DFT results

Calculations on a complex of a substitutional Si impurity at the Zr site and H at an interstitial site in m-ZrO2 (spin-1/2 center with charge 0 and roughly C1 symmetry) with r2SCAN on HSE06 geometries (remark: this charge is never the stable one) yield a total spin-up minus spin-down population of the H atoms of 0.22 electrons, a total spin-up minus spin-down population of the O atoms of 0.35 electrons, a total spin-up minus spin-down population of the Si atoms of 0.39 electrons and a total spin-up minus spin-down population of the Zr atoms of 0.04 electrons.
With DD-PBE0 on HSE06 geometries, we obtain for a complex of a substitutional Sc impurity at the Hf site and H at an interstitial site in polar orthorhombic HfO2 (#29) (spin-1/2 center with charge -1 and roughly C1 symmetry) (remark: this charge is never the stable one; the electron may be partly the host's own) a total spin-up minus spin-down population of the H atoms of 0.26 electrons, a total spin-up minus spin-down population of the Hf atoms of 0.42 electrons, a total spin-up minus spin-down population of the O atoms of 0.32 electrons and a total spin-up minus spin-down population of the Sc atoms of 0.00 electrons.
With PBEsol on HSE06 geometries, we obtain for a complex of a substitutional N impurity at the O site and H at an interstitial site in hexagonal La2O3 (#164) (q = -1, S = 1/2, O site with 6 La neighbors at an average distance of 2.73 Å, approximately C_3v symmetry) (remark: this charge is never the stable one) a total spin-up minus spin-down population of the H atoms of 0.16 electrons, a total spin-up minus spin-down population of the La atoms of 0.47 electrons, a total spin-up minus spin-down population of the N atoms of 0.05 electrons and a total spin-up minus spin-down population of the O atoms of 0.33 electrons.
With HSE06, we obtain for a complex of a substitutional Sc impurity at the Hf site and H at an interstitial site in ordered Hf0.5Zr0.5O2 (#7) (polar orthorhombic phase, alternating Hf/Zr (001) layers, charge state +1, S = 1/2, approximately C1 symmetry) a total spin-up minus spin-down population of the H atoms of 0.00 electrons, a total spin-up minus spin-down population of the Hf atoms of -0.01 electrons, a total spin-up minus spin-down population of the O atoms of 1.04 electrons, a total spin-up minus spin-down population of the Sc atoms of -0.01 electrons and a total spin-up minus spin-down population of the Zr atoms of -0.02 electrons.